r²SCAN+rVV10 run on amorphous Si3N4 surface with 4.3 F atoms and 4.3 NH groups per nm², reaction N-H* + Ru(EtCp)2 → N-Ru(EtCp)* + EtCpH (Ru(EtCp)2 = bis(ethylcyclopentadienyl)ruthenium), 1.16 nm² cell (remark: its edge-sharing tetrahedra may be unusually reactive; one patch of a glass that a learned potential made; the slab has a lower form) finished: product-state length of the newly formed Ru–N bond = 1.95 Å